Simulation summary

SmCu2Si2(103) surface (I4/mmm) by the study of adsorption in BEEF-vdW (on RPBE's structures) → BEEF-vdW ensemble standard deviation of the OH adsorption energy 0.21 eV, BEEF-vdW ensemble spread of the Cl* binding energy 0.16 eV, σ$_{BEEF}$-vdW(ΔE$_{ads}$(Cl) − ΔE$_{ads}$(OH)) 0.08 eV
Ag$_{2}$Mg$_{9}$Sr(210) surface (I4$_{1}$/amd) by the study of adsorption in BEEF-vdW (on RPBE's structures) → BEEF-vdW ensemble standard deviation of the OH adsorption energy 0.37 eV, BEEF-vdW ensemble spread of the Cl* binding energy 0.29 eV, σ$_{BEEF}$-vdW(ΔE$_{ads}$(Cl) − ΔE$_{ads}$(OH)) 0.12 eV